First-principles data

Q: What does ωB97M-V with measured sublimation enthalpies and rev-vdW-DF2's formation energy of the solid give for the reaction Co(iPr-amd)2(g) + 5 SiH2Cl2(g) → CoSi2(s) + 3 SiCl2(g) + 6 C2H2(g) + 4 HCN(g) + 12 H2(g) + 4 HCl(g) (iPr-amd: N,N'-diisopropylacetamidinate) (remark: this method missed its lab check)?
A: The ΔH(298 K) of reaction is 27.92 eV.

Q: What does ωB97M-V with measured sublimation enthalpies give for the reaction CoCp2(g) + CH3CH(CH3)OH(g) → Co(s) + 2 CpH(g) + CH3C(CH3)O(g) (remark: this method missed its lab check)?
A: The ΔH(298 K) of reaction is -0.18 eV.

Task: estimate the CCSD(T) with measured sublimation enthalpies result for the reaction Ir(hfac)(CO)2(g) + CH3CH2I(g) + 3/2 H2(g) → Ir(s) + 2 CF3CHO(g) + C2H2(g) + 2 CO(g) + CH4(g) + HI(g) (hfac: hexafluoroacetylacetonate).
Answer: ΔH(298 K) of reaction 3.29 eV

Q: What does CCSD(T) with measured sublimation enthalpies and rev-vdW-DF2's formation energy of the solid give for the overall reaction Ni(CO)4 (g) + 2Al(CH3)2Cl (g) → NiAl (s) + Al(CH3)Cl2 (g) + 4CO (g) + 3CH3 (g)?
A: The ΔH(298 K) of reaction is 5.78 eV.